Calculated properties

1. hexagonal Ta2WVS8 (P-6m2), P incorporated on the S sublattice (site 4 of 4), site fraction 1/24: HSE06+D3(BJ) (remark: doubtful) near-EF spin polarization -22.47 %, net spin magnetic moment per cell 8.371 Bohr magnetons
2. beta-PdCu, Cr incorporated on the Cu sublattice, site fraction 1/16: DFT (PBEsol) near-EF spin polarization 15.00 %, net spin magnetic moment per cell 2.672 Bohr magnetons, maximum local spin moment 2.567 Bohr magnetons
3. trigonal V2CoNi2Si4 (P3m1), neutral vacant Ni site (next to 7 Si and 1 V), simulation box of 36 atoms: mBEEF (remark: doubtful: the cells may be in different spin or electronic states, so their differences needn't come from the stated change) near-EF spin polarization 17.52 %, net spin magnetic moment per cell 7.321 Bohr magnetons, maximum local spin moment 1.894 Bohr magnetons
4. monoclinic BaAg2IrF8 (P2/m), neutral Cu interstitial defect, simulation box of 36 atoms: r2SCAN+D3(BJ)-ATM near-EF spin polarization -47.85 %, net spin magnetic moment per cell 1.992 Bohr magnetons, maximum local spin moment 0.451 Bohr magnetons
5. cubic NaCrF6 (Fm-3m): r2SCAN meta-GGA near-EF spin polarization 100 %, maximum local spin moment 0.983 Bohr magnetons
6. CaMnFeSi2 (I-4m2), (100) surface, 7.7 Å film: optB86b-vdW (remark: doubtful) near-EF spin polarization -13.58 %
7. rhombohedral Co3CuAl3 (R3m), Hg incorporated on the Al sublattice (next to 6 Al and 6 Co), with 16.7% mercury: DFT (PBEsol) (remark: doubtful) near-EF spin polarization -40.93 %
8. tetragonal CsCuCoS2 (100) surface (I-4m2), 7.7 Å thin film: r2SCAN meta-GGA (remark: doubtful) near-EF spin polarization -28.82 %
9. tetragonal NiCu3 (110) surface (P4/mmm), 3.5 Å thin film: HISS near-EF spin polarization -4.94 %, maximum local spin moment 0.952 Bohr magnetons
10. LaRuFeP2 (I-4m2), (100) surface, 3.9 Å film: DFT (PBEsol) near-EF spin polarization -26.09 %, maximum local spin moment 1.325 Bohr magnetons
11. orthorhombic ZrTa2MoS8 (Pmm2): r2SCAN+rVV10 near-EF spin polarization 17.19 %, maximum local spin moment 0.337 Bohr magnetons
12. tetragonal Fe5Co3Pt2 (110) surface (P4/mmm), 7.7 Å thin film: HSE06 hybrid DFT (remark: doubtful) near-EF spin polarization 6.02 %